Computed values

orthorhombic MgRhZr (Pnma, orthorhombic) / GGA-PBEsol / lowest optical-branch frequency at the BZ center (negative for an imaginary mode): 68.00 1/cm
Ta5W4Al (P4/mmm) / PET-OMat-S (machine-learned potential) / lowest optical-branch frequency at the BZ center (negative for an imaginary mode): 44.63 1/cm
cubic LiPdScSn (F$\bar{4}$3m, cubic) / PET-OMAD-S (machine-learned potential) / lowest optical-branch frequency at the BZ center (negative for an imaginary mode): 144.1 1/cm
orthorhombic Cu$_2$S$_3$Si (Imm2, orthorhombic) / GGA-PBEsol / lowest optical-branch frequency at the BZ center (negative for an imaginary mode): 69.54 1/cm